Formula	Space group	Case	Method	Remark	⁶⁹Ga principal hyperfine coupling constant (smallest in magnitude) [MHz]	Intermediate-magnitude principal value of the ⁶⁹Ga hyperfine tensor [MHz]	Largest-magnitude principal value of the ⁶⁹Ga hyperfine tensor [MHz]
β-Ga₂O₃	#12	Mo at the Ga position, charge +2, spin 1/2, on the Ga site with 6 O at a mean 2.00 Å, about Cs symmetry, nucleus: Ga with 4 O at 1.81 to 1.94 Å, 3.38 Å from the atom with the most spin	hybrid DFT (HSE06)	the isotropic part lacks core polarization	5.55	5.67	6.91
hexagonal GaN	-	Sc at the Ga position neighboring a N self-interstitial, charge 0, spin 1/2, about C1 symmetry, nucleus: Ga with 4 N at 1.93 to 1.96 Å, 4.48 Å from the atom with the most spin	hybrid DFT (HSE06)	the isotropic part lacks core polarization	7.45	7.59	12.1